According to r2SCAN+rVV10, CdTe (space group I4/m) has a Bader partial charge averaged over Cd sites of 0.62 e and a Bader partial charge averaged over Te sites of -0.62 e.
According to r2SCAN meta-GGA, ordered Sr0.5Ca0.5Sn2 (space group F-43m) has a reflectance at 450 nm of 52 %, a reflectance at 550 nm of 69 %, a reflectance at 633 nm of 79 % and a reflectance at 650 nm of 81 %.
At the r2SCAN meta-GGA level, LaAgOSe (space group P4/nmm) shows a first-neighbor distance r(La–O) of 2.39 Å and a first-neighbor distance r(Ag–Se) of 2.77 Å.
At the r2SCAN+rVV10 level, Cs4Ga2Se5 (space group P-1) shows an effective hole mass 5° away from the [1−10] direction of 5.0 m_e, a hole effective mass at 18 degrees from the crystallographic c direction of 13 m_e and an effective hole mass 19° away from the [11−1] direction of 28 m_e.
At the r2SCAN meta-GGA level, Y8GeAs4S3 (space group R-3m) shows a Bader partial charge averaged over Y sites of 1.80 e, a Bader partial charge averaged over Ge sites of -2.07 e, a Bader partial charge averaged over As sites of -1.90 e and a Bader partial charge averaged over S sites of -1.58 e.
According to r2SCAN shifted to the HSE06 gap, BaMnPuO6 (space group P-31c) has a computed absorption onset relative to the band gap of 0.02 eV, a direct absorption edge (α = 10 μm⁻¹) of 3.28 eV, a direct optical absorption coefficient α at λ = 589 nm of 0.00 per μm and an ideal solar cell efficiency for a 0.5 μm thick absorber with direct absorption only of 7.5 %.
At the r2SCAN meta-GGA level, RhZn3Ga (space group P213) shows a number of electrons in occupied 4d states per Rh atom of 8.7, a centre of gravity of the occupied Rh 4d states with respect to the Fermi energy of -2.87 eV, a number of electrons in occupied 3d states per Zn atom of 10, a centre of gravity of the occupied Zn 3d states with respect to the Fermi energy of -7.77 eV, a number of electrons in occupied 4s states per Ga atom of 1.3 and a centre of gravity of the occupied Ga 4s states with respect to the Fermi energy of -7.67 eV.
As measured, CuMoO4 (P-1) has a bulk modulus of 62 GPa (α, powder, third-order Birch-Murnaghan fit, B0' = 5.1, high-pressure XRD). At the r2SCAN meta-GGA level, CuMoO4 (space group P-1) shows a bulk modulus of 74 GPa.
According to r2SCAN meta-GGA, Ca2RhIr2 (space group Immm) has an electronic density of states N(EF) with SO coupling of 0.46 per eV per atom and a cohesive energy Ec including the spin-orbit interaction of 4.87 eV/atom.
At the r2SCAN meta-GGA level, pavonite (AgBi3S5) shows a stiffness coefficient c11 of 56.0 GPa, a stiffness coefficient c12 of 29.4 GPa, a stiffness coefficient c13 of 37.9 GPa, a stiffness coefficient c22 of 88.0 GPa, a stiffness coefficient c23 of 27.1 GPa and a stiffness coefficient c33 of 77.9 GPa.
At the r2SCAN meta-GGA level, Ti3NiPt2GaAl2 (space group Amm2) shows a number of electrons in occupied 4s states per Ga atom of 1.2, a centre of gravity of the occupied Ga 4s states with respect to the Fermi energy of -7.26 eV, a number of electrons in occupied 4p states per Ga atom of 2.6, a centre of gravity of the occupied Ga 4p states with respect to the Fermi energy of -3.53 eV, a number of electrons in occupied 3p states per Al atom of 2.5 and a centre of gravity of the occupied Al 3p states with respect to the Fermi energy of -3.52 eV.
At the r2SCAN meta-GGA level, Y7Ir2Te2 (space group Imm2) shows a DOS at EF of 0.60 per eV per atom.